Formula & Symmetry & Case & Functional & Remark & Relative total energy (ferromagnetic start = 0) [meV per Mn atom] \\
\hline
MnRh$_{3}$Ga$_{2}$ & P$\bar{3}$m1 & UUDD spin arrangement & rev-vdW-DF2 & doubtful & 27.23 \\
MnPd$_{5}$Bi & P4/mmm & uud spin arrangement & LDA (VWN) & doubtful & 40.49 \\
MnN2Se2 & C2/m & spins up-up-down & LDA & doubtful & 6.109 \\
TiMn$_{2}$Pt & P4/mmm & +−+− spin arrangement & MS-PBEl & doubtful & 272.4 \\
MnGe & P213 & spins up-up-down-down & r2SCAN & doubtful & 43.27 \\
ThMn$_{2}$Si$_{2}$ & I4/mmm & uud spin arrangement & HSEsol & doubtful: it includes the strain energy of another functional's geometry & 191.9 \\
MnPtNi$_{2}$N & P4/mmm & uud spin arrangement & r2SCAN & doubtful & 1.394 \\
MnRhAsO & Pmmn & 90° spiral magnetic order & LDA & doubtful & -51.46 \\
MnPdP & P$\bar{6}$2m & 120° spin structure & HSE06 & doubtful: the result may owe much to the strain of another method's geometry & 66.74 \\
manganese tetraboride & Immm & uud spin arrangement & HSE12s & doubtful: it includes the strain energy of another functional's geometry & -32.16 \\
CoMnVS$_{4}$ & Cm & uud spin arrangement & LDA & doubtful: it includes the strain energy of another functional's geometry & 76.76 \\
Y$_{3}$Ni$_{2}$MnAl$_{3}$ & P$\bar{6}$2m & uud spin arrangement & LDA (VWN) & doubtful & -15.31 \\